Simulation summary

formula & space group & case & theory & remark & result \\
\hline
wurtzite ZnO & P63mc & Li on Zn's site next to S on O's site, in its lowest form at each charge & HSE & its two charges lie on unlike sites or axes; not checked against measurements & ε(+1/-1) − E$_{VBM}$ at ΔV/V = -1.5% (hydrostatic) 0.948 eV; ε(+1/-1) − E$_{VBM}$ at ΔV/V = +1.5% (hydrostatic) 0.997 eV; Fermi level above E$_V$ at which the stable charge state changes between +1 and -1, with -2% biaxial strain in the (001) plane 0.900 eV; Fermi level above E$_V$ at which the stable charge state changes between +1 and -1, with +2% biaxial strain in the (001) plane 1.055 eV; CTL (+1/-1) from the valence band edge at -1% strain, [100] uniaxial loading, most favourable orientation 0.943 eV; CTL (+1/-1) from the valence band edge at +1% strain, [100] uniaxial loading, most favourable orientation 0.970 eV \\
monoclinic ZrO$_2$ & - & C-Ti pair (C$_\text{O}$–Ti$_\text{Zr}$), charge -2, on the O site with 4 Zr at 2.15 to 2.27 Å, atom: O with 2 Zr at 2.01 to 2.09 Å and 1 Ti at 2.30 Å, 2.3 Å from the defect & PBEsol ΔSCF on r2SCAN geometries & such values missed their lab check & ΔE$_B$(O 1s) relative to the same site in the perfect lattice -0.86 eV; O 1s core-level shift with respect to the site-averaged pristine bulk value -1.08 eV \\
amorphous InGaZnO$_4$ with 6.9 OH/nm² & - & band of the O-H stretch of weakly hydrogen-bonded OH bonded to two Zn (one mode per cell) at the reacting site after the step O-H* + SiH3(NiPr2) → O-SiH3* + HNiPr2, simulation cell of 1.2 nm² & r2SCAN+rVV10 & not checked against measurements; one small patch, and a learned potential made the glass; the product may have lower forms & IR intensity per cell with the field normal to the surface 18 km/mol \\
4H-SiC & - & Al-B pair (Al$_\text{Si}$–B$_\text{C}$), 4H polytype, charge +1, spin 1/2, on the hexagonal site of Si and the quasi-cubic site of C, about Cs symmetry, nucleus: C with 4 Si at 1.87 to 1.90 Å, 3.13 Å from the atom with the most spin, mean of 2 alike & HSE & this charge is never the stable one; probably depends on the cell's size & smallest-magnitude principal value of the ¹³C hyperfine tensor -1.87 MHz; ¹³C hyperfine principal value A$_2$ (intermediate in magnitude) -2.04 MHz; A(¹³C) principal value (largest in magnitude) 20.0 MHz; core-polarization correction to the ¹³C Fermi-contact hyperfine coupling -8.43 MHz \\
second saddle point on the path by which HF and H$_3$O⁺ together cleave the Si–N bond of the SiCN model compound Si(OH)$_3$-N(CH$_3$)SiH$_3$ in water & - & 3 further explicit waters, etchant at 1 mol/L, its parts already together, associative path; at this point: Si-N breaks & B3LYP-D4/C-PCM & - & d(Si–N) for the bond to the leaving group 2.760 Å; magnitude of the unstable-mode frequency 65 1/cm \\
amorphous mixed oxide of indium, gallium and zinc in the atomic proportions 1:4:1 & - & H atom (of a hydroxyl; nearest O at 1.022 and 1.52 Å; its O has Ga at 1.91 Å (which has 5 O), In at 2.22 Å (5 O), Ga at 2.30 Å (5 O)) at interstitial H (charge +1; as a hydroxyl; nearest metals Ga at 2.3 Å, In at 2.5 Å, In at 2.5 Å, Ga at 2.6 Å and Ga at 2.8 Å) & LAK on r2SCAN geometries & such values missed their lab check, which had only other elements; a learned potential made the glass & electric quadrupole coupling constant C_Q of the ²H nucleus 0.138 MHz; asymmetry parameter η of the electric field gradient tensor 0.14 \\
Si dangling bond backed by two O and one Si near the SiO$_2$/Si(001) interface (model 2) & - & 0.9 Å into the amorphous SiO2 from interface 1, total charge 0, reaction: Si-H + H2S → Si-SH + H2 & HSE & one path at one site in one model; not checked against measurements & IS energy vs. isolated neutral passivated site + H$_2$S(g) 0.24 eV; E(TS) w.r.t. isolated passivated site (q = 0) + gas-phase H$_2$S 1.98 eV; E$_{final}$ − [E(isolated neutral passivated site) + E(H$_2$S, gas)] 0.62 eV \\
clean AlN(10$\bar{1}$0) surface & - & C atom (in C12H10Co2O6; bonded to O and Co; one of 3 alike) of reacted dicobalt hexacarbonyl tert-butylacetylene (rearranged), coverage 0.59 × 10¹⁴ cm⁻² & r2SCAN on r2SCAN+rVV10 geometries & other products may be lower & ground-state Bader charge of C 1.05 e; initial-state C 1s CLS range over like atoms (max − min) 0.31 eV \\
clean W(110) surface & - & I atom (bonded to 3 W of the surface; one of 4 alike) of reacted SiI4 (split into Si (on W) and 4 × I (on W)), coverage 0.88 × 10¹⁴ cm⁻² & RPBE ΔSCF on r2SCAN+rVV10 geometries & its lab check passed, but had no case like this; other products may be lower & I 3d5/2 BE (vs. E$_F$, one-point calibration to experiment) 620.17 eV \\
bilayer of GaSe-type Ga2SSe (Se-Ga-Ga-S from the bottom) on PtSe2 sliding from AbC AbbA to AbC BccB stacking & - & registry given bottom first, anions in caps, strained to a shared lattice constant a & HSE06-D3(BJ) on r2SCAN+rVV10 geometries & not checked against measurements & change in electrostatic potential difference across the slab (vacuum above minus vacuum below) -63.4 mV; switchable 2D sheet polarization (half the size of the change in dipole per area normal to the plane) 0.281 pC/m \\
HfZrO4 & Pc & La on Hf's site next to N on O's site, polar orthorhombic phase, Hf and Zr in alternate (001) planes, charge 0, on the O site with 2 Hf at 2.12 to 2.24 Å and 2 Zr at 2.15 to 2.26 Å, atom: Hf with 6 O at 2.00 to 2.24 Å and 1 N at 2.14 Å, 2.1 Å from the defect & r²SCAN & - & ground-state Bader charge of Hf 2.58 e; Bader charge difference Δq of Hf (defective minus pristine crystal) -0.08 e \\
one Ir adatom at the triangular-microfaceted B step of the Os(0001) surface & - & - & transition-state theory on PBEsol with r2SCAN+rVV10's prefactor & the same calculation in r2SCAN+rVV10 missed its lab check on barriers & step-down hop rate per path at 25 °C 1.7e+07 s⁻¹; step-down hop rate per path at 100 °C 1.6e+08 s⁻¹; step-down hop rate per path at 250 °C 2.1e+09 s⁻¹; step-down hop rate per path at 400 °C 8.8e+09 s⁻¹ \\